N DB with two Si back bonds near the Si3N4/GaN interfaces on the polar faces, 2.4 Å into the amorphous Si3N4 from interface 2, the N face, (000-1), of GaN against Si3N4, total charge 0, reaction: N• + H2 → N-H + H / r2SCAN (remark: one path at one site in one model; the released atom ends up bonded, not free; only H's modes are counted; not checked against measurements) / ΔE_ZPE‡ (forward, H): -0.141 eV / zero-point correction to the forward migration or reaction barrier for ²H: -0.100 eV / change in reverse barrier height due to zero-point energy, H case: -0.352 eV / zero-point shift of the backward barrier, ²H: -0.249 eV / ΔE_ZPE (reaction, H): 0.211 eV / zero-point energy correction to the reaction energy, with deuterium: 0.149 eV
regular O site near the interface between amorphous In3GaZn2O8 and amorphous Al2O3 on top of it, 0.4 Å into the amorphous Al2O3 from interface 1, total charge +1, reaction: O-H → H on another O, sought towards the channel's middle / r2SCAN (remark: one path at one site in one model; only H's modes are counted, with one too many at the saddle; not checked against measurements) / ΔE_ZPE‡ (forward, H): -0.112 eV / zero-point correction to the forward migration or reaction barrier for ²H: -0.080 eV / change in reverse barrier height due to zero-point energy, H case: -0.131 eV / zero-point shift of the backward barrier, ²H: -0.092 eV / ΔE_ZPE (reaction, H): 0.018 eV / zero-point energy correction to the reaction energy, with deuterium: 0.013 eV
a Si dangling bond (backed by three Si) near the interface of Al2O3 on Si(001), 0.5 Å into the Si from interface 2, the lower (001) face of Si against Al2O3, total charge 0, reaction: Si• + HF → Si-F + H / r2SCAN (remark: one path at one site in one model; the released atom ends up bonded, not free; an end point may not be fully relaxed; more than one step, with one saddle converged; the path dips below its end; the products have a lower arrangement; only H's modes are counted, with one too many at the saddle; not checked against measurements) / ΔE_ZPE‡ (forward, H): -0.148 eV / zero-point correction to the forward migration or reaction barrier for ²H: -0.105 eV / change in reverse barrier height due to zero-point energy, H case: -0.047 eV / zero-point shift of the backward barrier, ²H: -0.033 eV / ΔE_ZPE (reaction, H): -0.101 eV / zero-point energy correction to the reaction energy, with deuterium: -0.071 eV
oxygen vacancy near the a-HfO2/a-InGaZnO4 interface, 2.6 Å into the amorphous InGaZnO4 from interface 2, total charge +2, reaction: H in the O vacancy + H on a nearby anion → the vacancy + H2 / r2SCAN (remark: one path at one site in one model; the end was held apart, and is no minimum; the H2 is bound to the site; a doubtful saddle; no saddle lies above both ends; only H's modes are counted; not checked against measurements) / ΔE_ZPE‡ (forward, H): -0.086 eV / zero-point correction to the forward migration or reaction barrier for ²H: -0.061 eV / change in reverse barrier height due to zero-point energy, H case: 0.000 eV / zero-point shift of the backward barrier, ²H: 0.000 eV / ΔE_ZPE (reaction, H): -0.086 eV / zero-point energy correction to the reaction energy, with deuterium: -0.061 eV
oxygen vacancy near the a-HfO2/a-In3GaZn2O8 interface, 0.8 Å into the amorphous HfO2 from interface 1, total charge +1, reaction: H in the O vacancy → the vacancy + H on a nearby anion / r2SCAN (remark: one path at one site in one model; more than one step, with one saddle converged; the products have a lower arrangement; only H's modes are counted; not checked against measurements) / ΔE_ZPE‡ (forward, H): -0.080 eV / zero-point correction to the forward migration or reaction barrier for ²H: -0.057 eV / change in reverse barrier height due to zero-point energy, H case: -0.223 eV / zero-point shift of the backward barrier, ²H: -0.158 eV / ΔE_ZPE (reaction, H): 0.143 eV / zero-point energy correction to the reaction energy, with deuterium: 0.101 eV
oxygen vacancy near the a-HfO2/a-Al2O3 interface, 5.5 Å into the amorphous HfO2 from interface 1, total charge +2, reaction: H in the O vacancy + H on a nearby anion → the vacancy + H2 / r2SCAN (remark: one path at one site in one model; the reactants have a lower arrangement; only H's modes are counted, with one too many at the saddle; not checked against measurements) / ΔE_ZPE‡ (forward, H): -0.091 eV / zero-point correction to the forward migration or reaction barrier for ²H: -0.064 eV / change in reverse barrier height due to zero-point energy, H case: -0.037 eV / zero-point shift of the backward barrier, ²H: -0.026 eV / ΔE_ZPE (reaction, H): -0.054 eV / zero-point energy correction to the reaction energy, with deuterium: -0.038 eV
HfO2/SiO2/Si(110), Si dangling bond (backed by three Si, a centre of the Pb family) near the interface, 0.7 Å into the Si from interface 1, the upper (110) face of Si against SiO2, total charge 0, reaction: Si• + H2 → Si-H + H / r2SCAN (remark: one path at one site in one model; the end was held apart, and is no minimum; a doubtful saddle; no saddle lies above both ends; only H's modes are counted; the same calculation in HSE06 missed its lab check) / ΔE_ZPE‡ (forward, H): -0.108 eV / zero-point correction to the forward migration or reaction barrier for ²H: -0.076 eV / change in reverse barrier height due to zero-point energy, H case: 0.000 eV / zero-point shift of the backward barrier, ²H: 0.000 eV / ΔE_ZPE (reaction, H): -0.108 eV / zero-point energy correction to the reaction energy, with deuterium: -0.076 eV
Si2N2O layer on Si(001), Si dangling bond (backed by three Si, a centre of the Pb family) near the interface, 0.8 Å into the Si from interface 1, total charge 0, reaction: Si• + HF → Si-F + H / r2SCAN (remark: one path at one site in one model; the released atom ends up bonded, not free; an end point may not be fully relaxed; the path dips below its start; only H's modes are counted; not checked against measurements) / ΔE_ZPE‡ (forward, H): -0.164 eV / zero-point correction to the forward migration or reaction barrier for ²H: -0.116 eV / change in reverse barrier height due to zero-point energy, H case: -0.099 eV / zero-point shift of the backward barrier, ²H: -0.070 eV / ΔE_ZPE (reaction, H): -0.065 eV / zero-point energy correction to the reaction energy, with deuterium: -0.046 eV
Si4O5N2 layer on Si(001), Si dangling bond (backed by three Si, a centre of the Pb family) near the interface, 0.9 Å into the Si from interface 1, total charge 0, reaction: Si• + HF → Si-F + H / r2SCAN (remark: one path at one site in one model; a route with other bond changes is lower; the released atom ends up bonded, not free; only H's modes are counted; not checked against measurements) / ΔE_ZPE‡ (forward, H): -0.155 eV / zero-point correction to the forward migration or reaction barrier for ²H: -0.109 eV / change in reverse barrier height due to zero-point energy, H case: -0.087 eV / zero-point shift of the backward barrier, ²H: -0.061 eV / ΔE_ZPE (reaction, H): -0.068 eV / zero-point energy correction to the reaction energy, with deuterium: -0.048 eV
Si dangling bond (Ge, O, Si back bonds) near the interface in HfO2/SiO2/Si0.75Ge0.25(001) strained to match Si, 0.6 Å into the Si0.75Ge0.25 from interface 1, the upper (001) face of Si0.75Ge0.25 against SiO2, total charge 0, reaction: Si• + H2 → Si-H + H / r2SCAN (remark: one path at one site in one model; the released atom ends up bonded, not free; only H's modes are counted; the same calculation in HSE06 missed its lab check) / ΔE_ZPE‡ (forward, H): -0.102 eV / zero-point correction to the forward migration or reaction barrier for ²H: -0.072 eV / change in reverse barrier height due to zero-point energy, H case: -0.156 eV / zero-point shift of the backward barrier, ²H: -0.110 eV / ΔE_ZPE (reaction, H): 0.054 eV / zero-point energy correction to the reaction energy, with deuterium: 0.038 eV
Si dangling bond with three Si back-bonds in the near-interface region of Si(001) covered by HfO2, 0.7 Å into the Si from interface 2, the lower (001) face of Si against HfO2, total charge 0, reaction: Si• + H2O → Si-OH + H / r2SCAN (remark: one path at one site in one model; the released atom ends up bonded, not free; an end point may not be fully relaxed; more than one step, with one saddle converged; the path dips below its end; only H's modes are counted, with one too many at the saddle; not checked against measurements) / ΔE_ZPE‡ (forward, H): -0.010 eV / zero-point correction to the forward migration or reaction barrier for ²H: -0.007 eV / change in reverse barrier height due to zero-point energy, H case: 0.149 eV / zero-point shift of the backward barrier, ²H: 0.105 eV / ΔE_ZPE (reaction, H): -0.159 eV / zero-point energy correction to the reaction energy, with deuterium: -0.112 eV
As_2O≡Ga• near Al2O3 on cation-terminated In0.5Ga0.5As(001), 0.5 Å into the In0.5Ga0.5As from interface 2, the lower cation-terminated (001) face of In0.5Ga0.5As against Al2O3, total charge 0, reaction: Ga• + NH3 → Ga-NH2 + H / r2SCAN (remark: one path at one site in one model; the released atom ends up bonded, not free; only H's modes are counted; not checked against measurements) / ΔE_ZPE‡ (forward, H): -0.160 eV / zero-point correction to the forward migration or reaction barrier for ²H: -0.113 eV / change in reverse barrier height due to zero-point energy, H case: -0.137 eV / zero-point shift of the backward barrier, ²H: -0.097 eV / ΔE_ZPE (reaction, H): -0.023 eV / zero-point energy correction to the reaction energy, with deuterium: -0.016 eV
oxygen vacancy near the a-ZrO2/a-SiO2 interface, 0.3 Å into the amorphous ZrO2 from interface 1, total charge +2, reaction: H in the O vacancy + H on a nearby anion → the vacancy + H2 / r2SCAN (remark: one path at one site in one model; the reactants have a lower arrangement; only H's modes are counted; not checked against measurements) / ΔE_ZPE‡ (forward, H): -0.148 eV / zero-point correction to the forward migration or reaction barrier for ²H: -0.104 eV / change in reverse barrier height due to zero-point energy, H case: -0.004 eV / zero-point shift of the backward barrier, ²H: -0.003 eV / ΔE_ZPE (reaction, H): -0.144 eV / zero-point energy correction to the reaction energy, with deuterium: -0.102 eV
Ge DB backed by three O atoms near the Ge(001)/GeO2 interface, 3.7 Å into the amorphous GeO2 from interface 2, total charge 0, reaction: Ge-H + H′2 → Ge-H′ + HH′ / r2SCAN (remark: one path at one site in one model; the products have a lower arrangement; only H's modes are counted; not checked against measurements) / ΔE_ZPE‡ (forward, H): 0.027 eV / zero-point correction to the forward migration or reaction barrier for ²H: 0.019 eV / change in reverse barrier height due to zero-point energy, H case: -0.034 eV / zero-point shift of the backward barrier, ²H: -0.024 eV / ΔE_ZPE (reaction, H): 0.061 eV / zero-point energy correction to the reaction energy, with deuterium: 0.043 eV
O vacancy near the interface of SiO2 on the (0001) and (000-1) faces of 4H-SiC, 3.1 Å into the amorphous SiO2 from interface 1, the Si face, (0001), of 4H-SiC against SiO2, total charge 0, reaction: Si-Si + H2 → Si-H + H-Si / r2SCAN (remark: one path at one site in one model; only H's modes are counted; not checked against measurements) / ΔE_ZPE‡ (forward, H): -0.046 eV / zero-point correction to the forward migration or reaction barrier for ²H: -0.033 eV / change in reverse barrier height due to zero-point energy, H case: -0.128 eV / zero-point shift of the backward barrier, ²H: -0.090 eV / ΔE_ZPE (reaction, H): 0.082 eV / zero-point energy correction to the reaction energy, with deuterium: 0.058 eV
V_O near the interface of orthorhombic Hf0.5Zr0.5O2 with its (100) face on amorphous SiO2, 0.7 Å into the orthorhombic Hf0.5Zr0.5O2 from interface 1, total charge 0, reaction: the O vacancy + H2 → 2 H on its cations / r2SCAN (remark: one path at one site in one model; the start was held apart, and is no minimum; the H2 is bound to the site; a doubtful saddle; no saddle lies above both ends; more than one step, with one saddle converged; only H's modes are counted; not checked against measurements) / ΔE_ZPE‡ (forward, H): 0.000 eV / zero-point correction to the forward migration or reaction barrier for ²H: 0.000 eV / change in reverse barrier height due to zero-point energy, H case: -0.072 eV / zero-point shift of the backward barrier, ²H: -0.051 eV / ΔE_ZPE (reaction, H): 0.072 eV / zero-point energy correction to the reaction energy, with deuterium: 0.051 eV
oxygen vacancy near the a-HfO2/a-InGaZn4O7 interface, 2.7 Å into the amorphous InGaZn4O7 from interface 1, total charge +1, reaction: H in the O vacancy → the vacancy + H on a nearby anion / r2SCAN (remark: one path at one site in one model; the reactants have a lower arrangement; only H's modes are counted; not checked against measurements) / ΔE_ZPE‡ (forward, H): -0.048 eV / zero-point correction to the forward migration or reaction barrier for ²H: -0.034 eV / change in reverse barrier height due to zero-point energy, H case: -0.172 eV / zero-point shift of the backward barrier, ²H: -0.121 eV / ΔE_ZPE (reaction, H): 0.124 eV / zero-point energy correction to the reaction energy, with deuterium: 0.088 eV
Si dangling bond back-bonded to two O atoms and one Si atom near the SiO2/Si0.75Ge0.25(110) interface (Si0.75Ge0.25 strained to Si), 1.4 Å into the amorphous SiO2 from interface 1, total charge 0, reaction: Si• + NH3 → Si-NH2 + H / r2SCAN (remark: one path at one site in one model; the released atom ends up bonded, not free; an end point may not be fully relaxed; more than one step, with one saddle converged; the path dips below its end; only H's modes are counted; not checked against measurements) / ΔE_ZPE‡ (forward, H): -0.036 eV / zero-point correction to the forward migration or reaction barrier for ²H: -0.025 eV / change in reverse barrier height due to zero-point energy, H case: 0.156 eV / zero-point shift of the backward barrier, ²H: 0.110 eV / ΔE_ZPE (reaction, H): -0.192 eV / zero-point energy correction to the reaction energy, with deuterium: -0.136 eV
Si dangling bond (backed by three O) near the interface of SiO2 on Si(001) under 1.5% biaxial tension, 3.6 Å into the amorphous SiO2 from interface 2, total charge 0, reaction: Si• + H2 → Si-H + H / r2SCAN (remark: one path at one site in one model; only H's modes are counted; the same calculation in HSE06 missed its lab check) / ΔE_ZPE‡ (forward, H): -0.119 eV / zero-point correction to the forward migration or reaction barrier for ²H: -0.084 eV / change in reverse barrier height due to zero-point energy, H case: -0.062 eV / zero-point shift of the backward barrier, ²H: -0.044 eV / ΔE_ZPE (reaction, H): -0.057 eV / zero-point energy correction to the reaction energy, with deuterium: -0.040 eV
Ge dangling bond with two Ge and one O back bonds near the Ge(001)/HfO2 interface, 0.4 Å into the Ge from interface 2, the lower (001) face of Ge against HfO2, total charge 0, reaction: Ge• + H2 → Ge-H + H / r2SCAN (remark: one path at one site in one model; the released atom ends up bonded, not free; the start is hardly a minimum; more than one step, with one saddle converged; only H's modes are counted; not checked against measurements) / ΔE_ZPE‡ (forward, H): -0.031 eV / zero-point correction to the forward migration or reaction barrier for ²H: -0.022 eV / change in reverse barrier height due to zero-point energy, H case: -0.077 eV / zero-point shift of the backward barrier, ²H: -0.055 eV / ΔE_ZPE (reaction, H): 0.046 eV / zero-point energy correction to the reaction energy, with deuterium: 0.033 eV
threefold-coordinated N with a dangling bond (bonded to three Ga) near the Al2O3/GaN(0001) interface, 1.1 Å into the GaN from interface 2, the N face, (000-1), of GaN against Al2O3, total charge 0, reaction: N• + H2 → N-H + H / r2SCAN (remark: one path at one site in one model; the start was held apart, and is no minimum; the released atom ends up bonded, not free; a doubtful saddle; no saddle lies above both ends; only H's modes are counted; not checked against measurements) / ΔE_ZPE‡ (forward, H): 0.000 eV / zero-point correction to the forward migration or reaction barrier for ²H: 0.000 eV / change in reverse barrier height due to zero-point energy, H case: -0.038 eV / zero-point shift of the backward barrier, ²H: -0.027 eV / ΔE_ZPE (reaction, H): 0.038 eV / zero-point energy correction to the reaction energy, with deuterium: 0.027 eV
regular O site near the interface between amorphous In2O3 and amorphous HfO2 on top of it, 6.5 Å into the amorphous In2O3 from interface 1, total charge +1, reaction: O-H → H on another O, sought towards the channel's middle / r2SCAN (remark: one path at one site in one model; may include a change elsewhere in the stack; the reactants have a lower arrangement; the products have a lower arrangement; only H's modes are counted; not checked against measurements) / ΔE_ZPE‡ (forward, H): -0.142 eV / zero-point correction to the forward migration or reaction barrier for ²H: -0.101 eV / change in reverse barrier height due to zero-point energy, H case: -0.139 eV / zero-point shift of the backward barrier, ²H: -0.099 eV / ΔE_ZPE (reaction, H): -0.003 eV / zero-point energy correction to the reaction energy, with deuterium: -0.002 eV
Si dangling bond (backed by two O and one Ge) near the interface of SiO2 on Ge(001), 1.1 Å into the amorphous SiO2 from interface 2, total charge +1, reaction: Si-H + H in a bond of the channel → bare Si + H2 / r2SCAN (remark: one path at one site in one model; the bonds that change differ from those named; more than one step, with one saddle converged; only H's modes are counted; the same calculation in HSE06 missed its lab check) / ΔE_ZPE‡ (forward, H): -0.103 eV / zero-point correction to the forward migration or reaction barrier for ²H: -0.073 eV / change in reverse barrier height due to zero-point energy, H case: -0.032 eV / zero-point shift of the backward barrier, ²H: -0.023 eV / ΔE_ZPE (reaction, H): -0.071 eV / zero-point energy correction to the reaction energy, with deuterium: -0.050 eV
a Ga dangling bond (backed by three N) near the interface of Al2O3 on Al0.25Ga0.75N(0001), 0.9 Å into the Al0.25Ga0.75N from interface 1, the Ga face, (0001), of Al0.25Ga0.75N against Al2O3, total charge 0, reaction: Ga• + HCl → Ga-Cl + H / r2SCAN (remark: one path at one site in one model; the released atom ends up bonded, not free; only H's modes are counted; not checked against measurements) / ΔE_ZPE‡ (forward, H): -0.055 eV / zero-point correction to the forward migration or reaction barrier for ²H: -0.039 eV / change in reverse barrier height due to zero-point energy, H case: 0.087 eV / zero-point shift of the backward barrier, ²H: 0.061 eV / ΔE_ZPE (reaction, H): -0.142 eV / zero-point energy correction to the reaction energy, with deuterium: -0.100 eV
oxygen vacancy near the a-Al2O3/a-InGaZnO4 interface, 0.6 Å into the amorphous Al2O3 from interface 1, total charge 0, reaction: the O vacancy + H2 → 2 H on its cations / r2SCAN (remark: one path at one site in one model; may include a change elsewhere in the stack; its electrons have left the vacancy; only H's modes are counted, with one too many at the saddle; not checked against measurements) / ΔE_ZPE‡ (forward, H): -0.045 eV / zero-point correction to the forward migration or reaction barrier for ²H: -0.032 eV / change in reverse barrier height due to zero-point energy, H case: -0.073 eV / zero-point shift of the backward barrier, ²H: -0.052 eV / ΔE_ZPE (reaction, H): 0.028 eV / zero-point energy correction to the reaction energy, with deuterium: 0.020 eV
oxygen vacancy near the a-SiO2/a-InGaZnO4 interface, 6.3 Å into the amorphous InGaZnO4 from interface 2, total charge 0, reaction: the O vacancy + H2 → 2 H on its cations / r2SCAN (remark: one path at one site in one model; the products have a lower arrangement; only H's modes are counted, with one too many at the saddle; not checked against measurements) / ΔE_ZPE‡ (forward, H): -0.095 eV / zero-point correction to the forward migration or reaction barrier for ²H: -0.067 eV / change in reverse barrier height due to zero-point energy, H case: -0.101 eV / zero-point shift of the backward barrier, ²H: -0.071 eV / ΔE_ZPE (reaction, H): 0.006 eV / zero-point energy correction to the reaction energy, with deuterium: 0.004 eV
an O vacancy near the interface of amorphous Al2O3 on ZnO(11-20), 2.3 Å into the ZnO from interface 1, total charge +1, reaction: H in the O vacancy → the vacancy + H on a nearby anion / r2SCAN (remark: one path at one site in one model; the products have a lower arrangement; only H's modes are counted; not checked against measurements) / ΔE_ZPE‡ (forward, H): -0.035 eV / zero-point correction to the forward migration or reaction barrier for ²H: -0.025 eV / change in reverse barrier height due to zero-point energy, H case: -0.173 eV / zero-point shift of the backward barrier, ²H: -0.122 eV / ΔE_ZPE (reaction, H): 0.138 eV / zero-point energy correction to the reaction energy, with deuterium: 0.098 eV
O vacancy near the amorphous-Al2O3/bixbyite-In2O3(001) interface, 1.2 Å into the amorphous Al2O3 from interface 1, total charge 0, reaction: the O vacancy + H2 → 2 H on its cations / r2SCAN (remark: one path at one site in one model; an end point may not be fully relaxed; only H's modes are counted; not checked against measurements) / ΔE_ZPE‡ (forward, H): -0.057 eV / zero-point correction to the forward migration or reaction barrier for ²H: -0.040 eV / change in reverse barrier height due to zero-point energy, H case: -0.035 eV / zero-point shift of the backward barrier, ²H: -0.025 eV / ΔE_ZPE (reaction, H): -0.021 eV / zero-point energy correction to the reaction energy, with deuterium: -0.015 eV
oxygen vacancy near the a-Al2O3/a-InGaZn4O7 interface, 6.4 Å into the amorphous InGaZn4O7 from interface 1, total charge 0, reaction: the O vacancy + H2 → 2 H on its cations / r2SCAN (remark: one path at one site in one model; only H's modes are counted; not checked against measurements) / ΔE_ZPE‡ (forward, H): -0.097 eV / zero-point correction to the forward migration or reaction barrier for ²H: -0.069 eV / change in reverse barrier height due to zero-point energy, H case: -0.077 eV / zero-point shift of the backward barrier, ²H: -0.055 eV / ΔE_ZPE (reaction, H): -0.020 eV / zero-point energy correction to the reaction energy, with deuterium: -0.014 eV
oxygen vacancy near the a-Al2O3/a-InGa3Zn2O8 interface, 2.0 Å into the amorphous Al2O3 from interface 1, total charge +2, reaction: H in the O vacancy + H on a nearby anion → the vacancy + H2 / r2SCAN (remark: one path at one site in one model; only H's modes are counted; not checked against measurements) / ΔE_ZPE‡ (forward, H): -0.130 eV / zero-point correction to the forward migration or reaction barrier for ²H: -0.092 eV / change in reverse barrier height due to zero-point energy, H case: -0.038 eV / zero-point shift of the backward barrier, ²H: -0.027 eV / ΔE_ZPE (reaction, H): -0.092 eV / zero-point energy correction to the reaction energy, with deuterium: -0.065 eV
N vacancy near the interface of a Si3N4 layer on the polar faces of Al0.25Ga0.75N, 1.5 Å into the amorphous Si3N4 from interface 1, the metal face, (0001), of Al0.25Ga0.75N against Si3N4, total charge +2, reaction: H in the N vacancy → the vacancy + H on a nearby anion / r2SCAN (remark: one path at one site in one model; only H's modes are counted; not checked against measurements) / ΔE_ZPE‡ (forward, H): -0.091 eV / zero-point correction to the forward migration or reaction barrier for ²H: -0.065 eV / change in reverse barrier height due to zero-point energy, H case: -0.189 eV / zero-point shift of the backward barrier, ²H: -0.134 eV / ΔE_ZPE (reaction, H): 0.098 eV / zero-point energy correction to the reaction energy, with deuterium: 0.069 eV